Q: What does PBE+D3 give for Sr<sub>3</sub>BaS<sub>4</sub> [Pm-3m] (remark: doubtful)?
A: The longitudinal sound velocity v<sub>l</sub> (polycrystalline) is 4.882 km s⁻¹, the transverse acoustic velocity v<sub>T</sub> in polycrystalline form is 2.838 km s⁻¹ and the Debye characteristic temperature from elastic data is 307.1 K.

Q: What does DFT (PBEsol) give for SnGe<sub>5</sub>N<sub>8</sub> [I-4]?
A: The longitudinal sound velocity v<sub>l</sub> (polycrystalline) is 6.839 km s⁻¹, the transverse acoustic velocity v<sub>T</sub> in polycrystalline form is 3.743 km s⁻¹ and the Debye characteristic temperature from elastic data is 544.6 K.

Task: estimate the DFT (r2SCAN) result for fluorite cadmium fluoride.
Answer: longitudinal sound velocity v<sub>l</sub> (polycrystalline) 4.994 km s⁻¹, transverse acoustic velocity v<sub>T</sub> in polycrystalline form 2.330 km s⁻¹ and Debye characteristic temperature from elastic data 331.8 K
Experiment gives CdF2 (Fm-3m) a longitudinal speed of sound of 4.838 km/s (fluorite, 295 K, Hill average of single-crystal constants, ultrasonic pulse), a transverse speed of sound of 2.274 km/s (fluorite, 295 K, Hill average of single-crystal constants, ultrasonic pulse) and a Debye temperature of 337 K (fluorite, from elastic constants).

Task: estimate the GFN1-xTB (tight binding) result for zinc-blende indium arsenide.
Answer: longitudinal sound velocity v<sub>l</sub> (polycrystalline) 3.536 km s⁻¹, transverse acoustic velocity v<sub>T</sub> in polycrystalline form 1.520 km s⁻¹ and Debye characteristic temperature from elastic data 168.1 K
Experiment gives it a longitudinal speed of sound of 4.2 km/s, a transverse speed of sound of 2.35 km/s and a Debye temperature of 249 K (sphalerite).

Q: What does DFT (PBE) give for Sn<sub>4</sub>AsP<sub>3</sub> [Pm-3m]?
A: The longitudinal sound velocity v<sub>l</sub> (polycrystalline) is 4.511 km s⁻¹, the transverse acoustic velocity v<sub>T</sub> in polycrystalline form is 2.494 km s⁻¹ and the Debye characteristic temperature from elastic data is 292.8 K.

Q: What does DFT (r2SCAN) give for RbCs<sub>3</sub>H<sub>4</sub> [Pm-3m]?
A: The longitudinal sound velocity v<sub>l</sub> (polycrystalline) is 2.452 km s⁻¹, the transverse acoustic velocity v<sub>T</sub> in polycrystalline form is 1.469 km s⁻¹ and the Debye characteristic temperature from elastic data is 153.5 K.

Task: estimate the MACE-MPA-0 (machine-learned potential) result for Zn4Te3Se [P-43m].
Answer: longitudinal sound velocity v<sub>l</sub> (polycrystalline) 3.777 km s⁻¹, transverse acoustic velocity v<sub>T</sub> in polycrystalline form 1.997 km s⁻¹ and Debye characteristic temperature from elastic data 218.2 K

Task: estimate the DFT-LDA result for zinc-blende indium antimonide [F-43m] (remark: doubtful).
Answer: longitudinal sound velocity v<sub>l</sub> (polycrystalline) 3.337 km s⁻¹, transverse acoustic velocity v<sub>T</sub> in polycrystalline form 1.540 km s⁻¹ and Debye characteristic temperature from elastic data 159.8 K
As measured, it has a longitudinal speed of sound of 3.4 km/s, a transverse speed of sound of 1.91 km/s (293 K) and a Debye temperature of 203 K (referred to 0 K).

Task: estimate the GFN1-xTB (tight binding) result for InGa2Al3P6 [P31m].
Answer: longitudinal sound velocity v<sub>l</sub> (polycrystalline) 6.060 km s⁻¹, transverse acoustic velocity v<sub>T</sub> in polycrystalline form 3.327 km s⁻¹ and Debye characteristic temperature from elastic data 391.7 K

Task: estimate the MACE-MPA-0 (machine-learned potential) result for B<sub>4</sub>PN<sub>3</sub> [Cm].
Answer: longitudinal sound velocity v<sub>l</sub> (polycrystalline) 11.44 km s⁻¹, transverse acoustic velocity v<sub>T</sub> in polycrystalline form 6.463 km s⁻¹ and Debye characteristic temperature from elastic data 1094 K

Task: estimate the PET-OMat-S+D3(BJ) (machine-learned potential) result for Al<sub>2</sub>Ga<sub>2</sub>InN<sub>5</sub> [Cm].
Answer: longitudinal sound velocity v<sub>l</sub> (polycrystalline) 7.545 km s⁻¹, transverse acoustic velocity v<sub>T</sub> in polycrystalline form 4.290 km s⁻¹ and Debye characteristic temperature from elastic data 623.8 K

Q: What does DFT (PBE) give for rock-salt strontium sulfide?
A: The longitudinal sound velocity v<sub>l</sub> (polycrystalline) is 5.076 km s⁻¹, the transverse acoustic velocity v<sub>T</sub> in polycrystalline form is 3.008 km s⁻¹ and the Debye characteristic temperature from elastic data is 327.2 K.